At the r2SCAN level, a S_O center in monoclinic hafnia (+2 charge state, on the oxygen site with 3 hafnium neighbors between 2.04 and 2.14 Å) (remark: such values missed their lab check) shows a defect-induced change in the 1s binding energy of one oxygen atom 4.3 Å from the center of the defect (initial-state model, relative to the perfect crystal) of 0.58 eV and a defect-induced change in the 1s binding energy of one oxygen atom 4.6 Å from the center of the defect (initial-state model, relative to the perfect crystal) of 0.58 eV. At the LDA level, wurtzite AlN with Ca on 8.33% of the cation sites and Si on 8.33% of the cation sites ((0001) film at +1% biaxial strain, one quasi-random Al40Ca4Si4N48 cell, single domain) (remark: not checked against measurements) shows a second-order elastic constant C11 of 332 GPa, a second-order elastic constant C12 of 124 GPa, a second-order elastic constant C13 of 114 GPa, a second-order elastic constant C33 of 296 GPa and a second-order elastic constant C44 of 104 GPa. At the PBE0-D3(BJ)//ωB97X-D3(BJ) level, dissociative electron attachment to gas-phase IrH₂F yielding F⁻ and IrH₂ (remark: not checked against measurements) shows a thermochemical threshold Eth(0 K) of 0.72 eV. According to RPBE//r2SCAN+rVV10, the reaction APTES → C9H22NO3Si* + H* (by N-H scission, with the H going to the surface's N; APTES = (3-aminopropyl)triethoxysilane) on pristine TiN(100) (1.16 nm² surface unit cell) (remark: r2SCAN+rVV10 missed its lab check on barriers; crowded by its periodic images) has a transition-state energy relative to the adsorbed state of 0.85 eV and an apparent barrier (transition state vs. separated reactants) of 1.53 eV.